Simulation summary

dehydrated amorphous SiO2 with strained, exposed Si sites and 1.4 free OH/nm², surface O atom (bonded to Si, and to O of the adsorbate; 0.5 Å below the adsorbate-free surface's top heavy atom) beside adsorbed atomic O, surface concentration Γ = 0.69 nm⁻² by r²SCAN on r²SCAN+rVV10 geometries (remark: one small patch, and a learned potential made the glass; the surface is metastable, as it has a lower form; a bond of the surface opens) => Bader effective charge of oxygen in the ground state -0.84 e
amorphous InGaZnO4 with 6.9 OH per nm², reaction O-[C3H9Si]* + HfCl4 → O-HfCl3* + [C3H9Si]Cl at a full inhibitor layer of (dimethylamino)trimethylsilane (bound by SiMe3(NMe2) + H* → SiC3H9* + C2H7N; 3.4 per nm²), 1.16 nm² cell by HSE06-D3(BJ)//r²SCAN+rVV10 (remark: not checked against measurements; one patch of a glass that a learned potential made; the slab has a lower form) => transition-state energy relative to the separated reactants 1.45 eV, E_TS − E_IS, with the adsorbed state as initial state (IS) 1.93 eV, E(adsorbed products) − E(separated reactants) 1.38 eV, overall energy change of reaction from isolated reactants to isolated products -0.16 eV
bare Ru(0001) slab, HfCl4 adsorbed on a full inhibitor layer of acetylacetone (enol) (bound by Hacac → C5H7O2* + ½ H2; 2.5 per nm²), less one molecule per cell,, 1.57 nm² supercell by transition-state theory on r²SCAN+rVV10 (remark: not checked against measurements; with estimated vibrations) => E_a(molecular desorption, 250 °C) in the Arrhenius rate law 1.53 eV, base-10 logarithm of the Arrhenius A factor for non-dissociative desorption in s⁻¹ at 250 °C 17.6, log10 of the rate coefficient for molecular desorption in s⁻¹ at 150 °C -0.6, log10 of the rate coefficient for molecular desorption in s⁻¹ at 250 °C 2.9, log10 of the rate coefficient for molecular desorption in s⁻¹ at 350 °C 5.2
transition state of the gas-phase reaction MoOF4 + Si(NH2)4 → Mo(NHSi(NH2)3)(OH)F4, singlet path; second reactant: a molecular model of an amino group; surface modeled: silicon nitride by ωB97X-D3(BJ) (remark: another of the model's groups binds in the highest saddle, which may lie too low) => magnitude of the imaginary vibrational frequency 1082 1/cm, Mo···N separation in the additional bonding contact between the reactants 2.25 Å, Mayer bond index of the additional Mo–N bond joining the two reactants 0.63, Hirshfeld fragment charge (first reactant) -0.26 e